DFT results

Task: estimate the r2SCAN with spin-orbit coupling result for La2Co2O3Se2 in No. 139 (spins: c).
Answer: E_inv (r2SCAN, negative for inverted bands) 0.86 eV

Q: What does r2SCAN with spin-orbit coupling give for Li2InSb in No. 225?
A: The E_inv (r2SCAN, negative for inverted bands) is -0.62 eV.